First-principles data

Q: What does DFT (r2SCAN) give for Cl at the Σ7(321)[-111] symmetric tilt GB in fcc Cu (Cu-site substitution, solute areal density 4.18 nm⁻²) (remark: the solute changed the boundary's structure)?
A: The shortest Cl-Cu distance is 2.31 Å, the Bader charge of the Cl solute is -0.61 e and the expansion normal to the boundary, relative to the clean one is 0.51 Å.